Simulation summary

Q: What does HSE06 on r²SCAN geometries give for an O atom (bonded to 1 In and 3 Zn; 3.93 Å from the defect) at interstitial H (charge +1; as a hydroxyl; nearest metals Zn at 2.2 Å, Zn at 2.3 Å, Zn at 2.4 Å, Zn at 2.5 Å and Zn at 2.6 Å) in In-Zn-O in the amorphous phase (In:Zn at. ratio 1:5) (remark: such values missed their lab check; a learned potential made the glass)?
A: The ¹⁷O quadrupole coupling constant (C_Q) is 0.53 MHz.